DFT results

formula  symmetry  system  theory  result
CuV2O6  P-1  (110) surface, 9.6 Å film  HISS  computed E_gap 4.08 eV
Pd3Au2In3  No. 193  Hg_Au center, 1 out of 8  GAM  N(E) within ~0.4 eV of EF 0.417 states/eV per atom
PdNiSn4  No. 14  -  HSE06  N(E) within ~0.4 eV of EF 0.290 states/eV per atom
NiC2N2SeS  No. 8  -  PBEsol+SOC  magnetization M 0.29 μB/atom
(110) MgTi2Mo surface  No. 123  6.8 Å slab  WC  E_vac − EF 3.78 eV
Pb3CdSnS5  R3m  (11-20) surface, 6.1 Å film  vdW-DF2  ionization potential 4.87 eV
(110) Ti8C2N3 surface  No. 12  5.1 Å slab  HSE06  E_vac − EF 3.41 eV
Bi2Sb3GaTe9  No. 8  -  optPBE-vdW  N(E) within ~0.4 eV of EF 0.202 states/eV per atom